At the DFT (r2SCAN) level, Y₈PdZn₂ (space group C2/m) shows an electrons per atom (filled shells, Y 4d) of 2.2, a band centre from the Fermi level (filled shells, Y 4d) of -1.33 eV, an electrons per atom (filled shells, Pd 4d) of 9.2, a band centre from the Fermi level (filled shells, Pd 4d) of -3.53 eV, an electrons per atom (filled shells, Zn 3d) of 9.9 and a band centre from the Fermi level (filled shells, Zn 3d) of -7.26 eV.
At the r2SCAN+U level, ScCrF₅ (space group P2₁/c) shows a field gradient Vzz (Sc) of 1.00 ×10²¹ V/m², a field gradient's asymmetry (Sc) of 0.76, a quadrupole coupling size (Sc) of 5.31 MHz, a highest NQR line (Sc) of 1.07 MHz, a field gradient Vzz (Cr) of -1.25 ×10²¹ V/m² and a field gradient's asymmetry (Cr) of 0.55.
According to DFT (r2SCAN), Y₃Rh₄P₄ (space group Immm) has a mean Bader basin volume (Y) of 13.7 Å³, a mean Bader basin volume (Rh) of 16.9 Å³ and a mean Bader basin volume (P) of 18.0 Å³.
At the DFT (r2SCAN) level, MgSc₂NbN₄ (space group P2/m) shows a nearest neighbours (Nb–N) of 2.13 Å, a nearest neighbours (Mg–N) of 2.20 Å and a nearest neighbours (Sc–N) of 2.20 Å.
According to DFT (r2SCAN), RbLiU₂S₅ (space group I4/mcm) has a nearest neighbours (Li–S) of 2.40 Å, a nearest neighbours (U–S) of 2.70 Å and a nearest neighbours (Rb–S) of 3.48 Å.
At the DFT (r2SCAN) level, GdRhSi₃ (space group I4mm) shows a mean Bader basin volume (Gd) of 16.9 Å³, a mean Bader basin volume (Rh) of 21.4 Å³ and a mean Bader basin volume (Si) of 15.6 Å³.
According to r2SCAN+rVV10 shifted to the HSE06 gap, Pb₄SeBr₆ (space group Imm2) has a refractive index at long wavelengths of 2.49, an electronic permittivity of 6.22, a refractive index at 589 nm of 2.68, a birefringence at long wavelengths of 0.067, a birefringence at 589 nm of 0.066 and an onset of direct absorption at 1 per μm of 2.82 eV.
According to DFT (r2SCAN), Cr₂FePd₈ (space group C2/m) has a mean Bader charge (Cr) of 0.93 e, a mean Bader charge (Fe) of 0.84 e and a mean Bader charge (Pd) of -0.34 e.
According to DFT (r2SCAN), Mg₂AgZn (space group Pmmm) has a mean Bader charge (Mg) of 1.55 e, a mean Bader charge (Ag) of -1.62 e and a mean Bader charge (Zn) of -1.48 e.
According to DFT (r2SCAN), AgTeOF₃ (space group P4₂/n) has an electrons per atom (filled shells, Ag 4d) of 10, a band centre from the valence band top (filled shells, Ag 4d) of -0.99 eV, an electrons per atom (filled shells, Te 5s) of 1.5, a band centre from the valence band top (filled shells, Te 5s) of -8.87 eV, an electrons per atom (filled shells, Te 5p) of 1.7 and a band centre from the valence band top (filled shells, Te 5p) of -5.34 eV.
According to r2SCAN+rVV10, Hg₂Cr₂TiS₆ (space group C2/m) has a volume of 21.1 Å³ per atom.
At the DFT (r2SCAN) level, AgGeTaO5 (space group C2/c) shows an electrons per atom (filled shells, Ag 4d) of 9.9, a band centre from the valence band top (filled shells, Ag 4d) of -1.10 eV, an electrons per atom (filled shells, Ge 4s) of 0.5, a band centre from the valence band top (filled shells, Ge 4s) of -8.32 eV, an electrons per atom (filled shells, Ge 4p) of 0.9 and a band centre from the valence band top (filled shells, Ge 4p) of -5.23 eV.
According to r2SCAN shifted to the HSE06 gap, sodium iodate (NaIO₃) (space group Pnma) has a refractive index at 589 nm (along a) of 1.77, a refractive index at 589 nm (along b) of 1.98 and a refractive index at 589 nm (along c) of 1.98. Experiment gives NaIO3 (Pnma) a refractive index of 1.74 (orthorhombic, at 589 nm, greatest principal value).
At the DFT (r2SCAN) level, LaPt₅Ga₂ (space group Immm) shows an interband ε2 (0.5 eV) of 50, an interband ε2 (0.75 eV) of 31, an interband ε2 (1 eV) of 30, an interband ε2 (1.25 eV) of 30, an interband ε2 (1.5 eV) of 30 and an interband ε2 (2 eV) of 25.
According to r2SCAN+rVV10, C14H14MnN4O4 (space group Iba2) has a theoretical least direct gap of 2.06 eV.
According to DFT (r2SCAN), BaCu₅In (space group I4̄m2) has a formation energy of 0.04 eV per atom.